DFT results

| Compound | Space group | Theory | Result |
|---|---|---|---|
| Cs4OAt2 | I4/mmm | r²SCAN+rVV10 | m*_DOS (electrons) 0.32 m₀; effective density of states in the conduction band at 300 K 4.6e+18 cm⁻³; splitting between the lowest and second-lowest conduction bands 0.83 eV; hole effective mass mh* 1.2 m₀; hole density-of-states effective mass 6.0 m₀; valence-band effective DOS at 300 K 3.7e+20 cm⁻³ |
| W3MoTe2Se6 | P3m1 | r²SCAN+rVV10 | conduction-band effective mass parallel to the ab plane 0.51 m₀ |